Computed values

Within DFT-r2SCAN, Sc2AlTi4Ge2N10 (P-3m1) is found to have a theoretical VBM–CBM gap of 0.00 eV.
Within r2SCAN, quasi-harmonic to first order, LaAlTeO6 (P312) is found to have an average linear CTE at 300 K (r2SCAN) of 4.1 ×10⁻⁶ K⁻¹, a r2SCAN average linear TEC in the range 300–1000 K of 5.4 ×10⁻⁶ K⁻¹, a r2SCAN Grüneisen parameter γ at 300 K of 0.78 and a r2SCAN thermal pressure coefficient at 300 K of 1.78 MPa/K.
Within DFT-r2SCAN, KNbS2 (P2_1/m) is found to have an enthalpy of formation of -1.34 eV per atom.
Within DFT-r2SCAN, CsBa7Ta4Nb4O24 (P4mm) is found to have a polarization contrast in reflectance at 633 nm of 3 points and a redness minus yellowness (a* − b*) of 34.
Within DFT-r2SCAN, Cs3RbHf2O6 (Ama2) is found to have a theoretical E_g (direct) of 4.58 eV.
Within Boltzmann equation in r2SCAN, TlPbBi2NiNb3O13 (P1) (temperature: 300) is found to have a r2SCAN average phonon linewidth-to-frequency ratio at 300 K of 3.3 % and a relative coherence contribution to the lattice thermal conductivity at 300 K (r2SCAN) of 31 %.
Y2HfO5 (C2/c) was studied in DFT-r2SCAN, where its B_0 equals 101 GPa.
Within DFT-r2SCAN, the (112) surface of WMo (Cmmm) is found to have a surface energy γ of 3.50 J/m2.
Pt4Zn3Al (I4/mmm) was studied in DFT-r2SCAN, where its average volume per atom equals 14.2 Å^3/atom.
Within DFT-r2SCAN, HgTaO3 (P-4c2) is found to have a phonon mean free path at 50% cumulative lattice thermal conductivity at 300 K (BTE, r2SCAN) of 6.5 nm and a four-phonon contribution to the total scattering rate of heat-carrying phonons at 300 K (BTE, r2SCAN) of 8.1 %.
Cs12Cu5V6O24 (C2/m) was studied in r2SCAN+U, where its B_0 equals 17 GPa.
Within DFT-HSE06, Ag3CuZnBeSi2Se7S (P1) is found to have a theoretical VBM–CBM gap of 2.36 eV.
Within harmonic phonons (r2SCAN, with PBEsol+U's Born charges), Li18ZnNi3Mn4(CO3)8F18 (P-1) is found to have a zero-point energy (ZPE) calculated with r2SCAN of 85.2 meV per atom, a phonon cutoff frequency from r2SCAN of 1544 1/cm, a softest cell-doubling zone-boundary phonon in r2SCAN (imaginary frequencies given as negative) of 31 1/cm and a r2SCAN first phonon gap ω_top/ω_bottom (no gap = 1) of 1.02.
Within DFT-r2SCAN, Zr6CCl12 (R-3) is found to have a B_0 of 28 GPa.
Within DFT-r2SCAN, Fe3Co9Si4 (P63/mmc) is found to have a largest atomic magnetic moment of 2.86 μB, a μ_0M of 1.01 T, an abs(P(E_F)) of 18 % and an E(lowest non-FM order) − E(FM) of 34 meV per magnetic atom.
ordered Sn0.5Ge0.5Te (R3m) was studied in r2SCAN+rVV10, where its density equals 5.97 g cm⁻³, its energy above the lowest-energy combination of other phases equals 18 meV per atom and its cohesive energy (E_coh) equals 3.29 eV per atom.